Relaxed structures from a DFT study of a vacancy of O next to interstitial H in Sc2O3 (Ia-3)

They can include metastable forms, forms that only their symmetry keeps from distorting, and reference structures, such as a clean host or a free molecule. Many lattices were held, and may come from another functional. Learned potentials proposed many of the starting structures, and made any amorphous part.

A supercell with the defect (1 H, 47 O and 32 Sc atoms, net moment 1 μB), relaxed in r2SCAN:
80
Lattice="0 9.8337 0 0 0 -9.8337 -9.8337 0 0" pbc="T T T"
Sc -2.46 2.115 -9.83
Sc -7.416 2.747 -9.827
Sc -9.825 4.917 -9.829
Sc -4.874 4.996 -9.786
Sc -0.025 9.817 -9.833
O -6.322 1.283 -8.883
O -3.523 3.65 -8.892
O -8.438 6.202 -8.892
O -1.4 8.541 -8.881
O -0.949 1.389 -8.535
O -8.91 3.517 -8.538
O -6.209 3.971 -8.536
O -3.958 6.332 -8.536
O -5.861 8.436 -8.55
O -3.636 0.953 -8.441
O -1.284 5.855 -8.442
O -8.549 8.887 -8.441
Sc -4.919 2.463 -7.739
Sc 0.001 7.374 -7.721
Sc -2.111 0.004 -7.37
Sc -7.723 4.909 -7.387
Sc -2.799 4.92 -7.36
Sc -7.028 9.826 -7.376
Sc -0.008 2.452 -7.013
Sc -4.919 7.382 -7.018
O -8.546 0.936 -6.301
O -1.293 3.978 -6.299
O -6.203 5.838 -6.322
O -3.622 8.885 -6.318
O -5.859 1.399 -6.224
O -3.986 3.526 -6.209
O -8.891 6.3 -6.211
O -0.935 8.444 -6.201
O -8.435 3.626 -5.857
O -6.306 8.537 -5.87
O -1.397 1.29 -5.844
O -3.528 6.204 -5.85
Sc -9.831 -0.001 -4.905
Sc -4.913 0.002 -4.934
Sc -7.377 2.095 -4.918
Sc -2.473 2.814 -4.903
Sc -4.91 4.913 -4.9
Sc -0.002 4.914 -4.919
Sc -7.378 7.034 -4.927
Sc -2.455 7.727 -4.915
O -3.54 1.29 -3.972
O -1.382 6.209 -3.979
O -8.441 8.548 -3.979
O -6.317 3.618 -3.92
O -6.216 0.881 -3.602
O -8.894 1.399 -3.614
O -0.937 3.527 -3.623
O -5.863 6.32 -3.64
O -3.973 8.439 -3.633
O -3.623 3.992 -3.528
O -8.543 5.861 -3.528
O -1.293 8.899 -3.519
Sc -4.959 2.41 -2.8
Sc -9.829 7.392 -2.811
Sc -2.817 0.006 -2.46
Sc -7.053 4.948 -2.488
Sc -2.107 4.917 -2.46
Sc -7.709 0.047 -2.431
Sc -0.008 2.456 -2.098
Sc -4.912 7.379 -2.117
O -1.31 0.943 -1.392
O -8.494 3.97 -1.378
O -3.615 5.878 -1.387
O -6.207 8.87 -1.395
O -3.979 1.42 -1.273
H -5.763 3.621 -1.304
O -0.928 6.312 -1.289
O -8.893 8.441 -1.287
O -8.518 1.276 -0.897
O -1.375 3.632 -0.935
O -6.305 6.171 -0.941
O -3.527 8.558 -0.944
Sc -4.94 0.02 -0.021
Sc -2.441 7.039 -0.009
Sc -7.379 7.722 -0.002

A supercell with the defect (1 H, 47 O and 32 Sc atoms, net moment 1 μB), relaxed in HSE06:
80
Lattice="0 9.8337 0 0 0 -9.8337 -9.8337 0 0" pbc="T T T"
Sc -2.459 2.117 -9.83
Sc -9.823 4.917 -9.829
Sc -4.873 5 -9.784
Sc -0.028 9.818 -9.831
O -6.322 1.283 -8.875
O -3.525 3.651 -8.891
O -8.439 6.203 -8.889
O -1.402 8.54 -8.876
O -5.863 8.44 -8.551
O -0.954 1.386 -8.533
O -8.905 3.519 -8.538
O -6.207 3.967 -8.543
O -3.958 6.329 -8.536
O -3.637 0.957 -8.444
O -1.284 5.858 -8.444
O -8.55 8.883 -8.443
Sc -4.92 2.462 -7.739
Sc 0 7.374 -7.719
Sc -2.114 0.006 -7.369
Sc -7.723 4.907 -7.389
Sc -2.798 4.919 -7.359
Sc -7.03 9.826 -7.376
Sc -0.007 2.452 -7.015
Sc -4.92 7.382 -7.019
O -8.547 0.939 -6.298
O -1.294 3.975 -6.295
O -6.204 5.839 -6.321
O -3.622 8.881 -6.317
O -5.861 1.397 -6.226
O -3.983 3.529 -6.21
O -8.888 6.297 -6.212
O -0.937 8.447 -6.2
O -8.437 3.625 -5.86
O -3.529 6.203 -5.854
O -6.305 8.534 -5.876
O -1.396 1.291 -5.846
Sc -9.83 -0.001 -4.903
Sc -4.912 0 -4.937
Sc -7.378 2.093 -4.918
Sc -2.475 2.812 -4.9
Sc -4.91 4.91 -4.901
Sc -0.003 4.913 -4.919
Sc -7.379 7.037 -4.928
Sc -2.455 7.725 -4.915
O -3.544 1.287 -3.969
O -1.381 6.21 -3.975
O -8.443 8.548 -3.974
O -6.318 3.617 -3.915
O -6.218 0.873 -3.614
O -8.891 1.397 -3.61
O -0.94 3.53 -3.62
O -5.867 6.317 -3.64
O -3.971 8.439 -3.634
O -3.624 3.99 -3.53
O -8.543 5.864 -3.53
O -1.294 8.896 -3.521
Sc -4.974 2.398 -2.794
Sc -9.828 7.395 -2.809
Sc -2.816 0.006 -2.46
Sc -2.109 4.916 -2.46
Sc -7.055 4.953 -2.492
Sc -7.701 0.056 -2.425
Sc -0.007 2.455 -2.097
Sc -4.912 7.381 -2.118
O -1.312 0.946 -1.389
O -8.486 3.965 -1.377
O -3.616 5.88 -1.382
O -6.206 8.865 -1.392
O -3.971 1.419 -1.273
H -5.744 3.642 -1.311
O -0.93 6.31 -1.289
O -8.889 8.446 -1.286
O -8.53 1.277 -0.891
O -1.369 3.632 -0.938
O -6.303 6.172 -0.946
O -3.529 8.558 -0.948
Sc -4.943 0.025 -0.024
Sc -7.408 2.738 -0.005
Sc -2.44 7.041 -0.008
Sc -7.38 7.723 -0.002

A supercell with the defect (1 H, 47 O and 32 Sc atoms, net moment 1 μB), relaxed in PBEsol:
80
Lattice="0 9.8337 0 0 0 -9.8337 -9.8337 0 0" pbc="T T T"
Sc -7.461 2.769 -9.773
Sc -4.871 4.973 -9.805
O -6.319 1.287 -8.891
O -3.527 3.644 -8.885
O -8.44 6.206 -8.891
O -1.39 8.548 -8.887
O -0.943 1.391 -8.539
O -8.919 3.532 -8.526
O -6.217 3.964 -8.527
O -3.959 6.326 -8.541
O -5.859 8.438 -8.547
O -8.542 8.89 -8.451
O -3.634 0.952 -8.448
O -1.284 5.864 -8.444
Sc -4.919 2.464 -7.744
Sc -9.832 7.377 -7.731
Sc -2.104 0.006 -7.375
Sc -7.727 4.92 -7.378
Sc -2.808 4.923 -7.366
Sc -7.019 9.828 -7.377
Sc -0.008 2.45 -7
Sc -4.916 7.381 -7.016
O -8.543 0.939 -6.299
O -1.29 3.978 -6.3
O -6.203 5.845 -6.317
O -3.624 8.892 -6.312
O -5.859 1.393 -6.217
O -3.985 3.531 -6.213
O -8.889 6.301 -6.212
O -0.937 8.448 -6.206
O -1.391 1.292 -5.853
O -8.434 3.627 -5.853
O -3.53 6.209 -5.857
O -6.305 8.541 -5.867
Sc -9.832 0 -4.912
Sc -4.918 0.002 -4.926
Sc -7.372 2.092 -4.909
Sc -2.463 2.828 -4.917
Sc -4.907 4.925 -4.902
Sc 0 4.917 -4.918
Sc -7.375 7.024 -4.924
Sc -2.456 7.736 -4.916
O -3.528 1.298 -3.976
O -1.381 6.211 -3.98
O -8.444 8.545 -3.979
O -6.305 3.613 -3.913
O -6.209 0.905 -3.564
O -8.892 1.39 -3.618
O -0.932 3.529 -3.625
O -3.608 4 -3.553
O -5.861 6.321 -3.641
O -3.973 8.449 -3.631
O -8.542 5.861 -3.53
O -1.294 8.899 -3.525
Sc -4.896 2.438 -2.832
Sc 0.001 7.384 -2.819
Sc -2.82 0.003 -2.459
Sc -7.045 4.937 -2.481
Sc -2.101 4.918 -2.458
Sc -7.725 0.013 -2.449
Sc -0.003 2.46 -2.098
Sc -4.909 7.375 -2.112
O -1.305 0.948 -1.389
O -8.507 3.967 -1.371
O -3.606 5.897 -1.393
O -6.209 8.873 -1.389
O -3.999 1.412 -1.283
H -5.844 3.534 -1.291
O -0.928 6.312 -1.29
O -8.893 8.44 -1.291
O -8.478 1.277 -0.923
O -1.371 3.63 -0.934
O -6.298 6.161 -0.944
O -3.525 8.562 -0.942
Sc -4.931 0.006 -0.011
Sc -2.464 2.113 -0.005
Sc -0.001 4.926 -0.001
Sc -2.446 7.034 -0.008
Sc -7.376 7.724 -0.003
Sc -0.015 9.823 -0.001

A supercell with the defect (1 H, 47 O and 32 Sc atoms, net moment 1 μB), relaxed in RPBE:
80
Lattice="0 9.8337 0 0 0 -9.8337 -9.8337 0 0" pbc="T T T"
Sc -2.46 2.115 -9.829
Sc -7.414 2.758 -9.827
Sc -9.827 4.917 -9.829
Sc -4.872 4.985 -9.798
Sc -0.023 9.817 -9.833
O -6.328 1.283 -8.89
O -3.515 3.651 -8.895
O -8.429 6.198 -8.894
O -1.408 8.546 -8.884
O -5.856 8.429 -8.553
O -0.944 1.397 -8.538
O -8.91 3.509 -8.542
O -6.204 3.973 -8.532
O -3.964 6.336 -8.545
O -3.639 0.948 -8.433
O -1.28 5.853 -8.434
O -8.551 8.89 -8.436
Sc -4.918 2.463 -7.74
Sc -9.832 7.373 -7.722
Sc -2.11 0.005 -7.37
Sc -7.72 4.909 -7.386
Sc -2.801 4.921 -7.362
Sc -7.027 9.827 -7.377
Sc -0.006 2.451 -7.012
Sc -4.919 7.381 -7.018
O -8.55 0.932 -6.309
O -1.288 3.98 -6.307
O -6.197 5.832 -6.33
O -3.627 8.89 -6.324
O -5.857 1.406 -6.219
O -3.989 3.519 -6.206
O -8.893 6.306 -6.209
O -0.931 8.436 -6.197
O -8.423 3.629 -5.854
O -6.314 8.541 -5.867
O -1.406 1.287 -5.841
O -3.519 6.201 -5.848
Sc -4.913 0.005 -4.932
Sc -7.376 2.094 -4.913
Sc -2.472 2.817 -4.904
Sc -4.91 4.915 -4.898
Sc 0 4.914 -4.919
Sc -7.378 7.032 -4.925
Sc -2.455 7.728 -4.915
Sc -9.831 9.833 -4.906
O -3.532 1.292 -3.972
O -1.39 6.206 -3.983
O -8.433 8.551 -3.981
O -6.323 3.618 -3.921
O -6.21 0.883 -3.579
O -8.898 1.405 -3.618
O -0.932 3.519 -3.627
O -5.858 6.328 -3.645
O -3.978 8.435 -3.637
O -3.627 3.997 -3.519
O -8.546 5.856 -3.521
O -1.291 8.903 -3.51
Sc -4.953 2.425 -2.795
Sc -9.829 7.389 -2.812
Sc -2.819 0.008 -2.46
Sc -7.048 4.939 -2.483
Sc -2.105 4.917 -2.46
Sc -7.712 0.041 -2.432
Sc -0.007 2.457 -2.098
Sc -4.912 7.378 -2.118
O -1.306 0.942 -1.398
O -8.502 3.972 -1.386
O -3.616 5.878 -1.4
O -6.205 8.871 -1.401
O -3.994 1.437 -1.265
H -5.796 3.59 -1.295
O -0.923 6.319 -1.285
O -8.897 8.431 -1.283
O -8.498 1.273 -0.898
O -1.382 3.634 -0.931
O -6.312 6.16 -0.937
O -3.517 8.564 -0.941
Sc -4.939 0.017 -0.019
Sc -2.442 7.038 -0.01
Sc -7.378 7.719 -0.003
